Computed values

When tetragonal NiRuScSi₂ in I4̄m2, tetragonal is calculated with DFT (PBEsol) (remark: without LO-TO splitting), the maximum zone-center phonon frequency (no LO-TO splitting) is 504 cm-1.
We ran r2SCAN+rVV10 on MgNiP in P4/nmm and found that its cell volume per atom is 13.9 Å³/atom.
We ran DFT (PBEsol) on a neutral V_B center in orthorhombic Ir₅Sc₂B₄ in Fmmm, orthorhombic (relative to the pure elements, supercell of 33 atoms) and found that its ΔE_f is 1.13 eV.
We ran DFT (PBEsol) on a (010) slab of orthorhombic Ga₅P₃As₂ in Imm2, orthorhombic (9.8 Å thick film) and found that its ionisation energy is 5.17 eV.
We ran hybrid DFT (HSE06) on a (100) slab of orthorhombic Ni₃V₂ in Cmcm, orthorhombic (6.3 Å thick film) and found that its DOS near E_F (about ±0.2 eV) is 0.415 states/eV per atom, its spin polarization near E_F is 15.13 % and its largest single-site spin moment (m_max) is 1.468 μB.
We ran DFT (r2SCAN) on TaPd in P4/nmm and found that its cell volume per atom is 16.4 Å³/atom.
When a neutral V_O center in cubic Sn₂Ti₆O in Fm3̄m, cubic (36 atoms/cell) is calculated with SG4, the DOS near E_F (about ±0.4 eV) is 1.179 states/eV per atom.
When a (101̄0) slab of hexagonal Ga₃FeNb₂ in P6₃/mmc, hexagonal (4.4 Å thick film) is calculated with HISS, the calculated electronic band gap is 0.00 eV.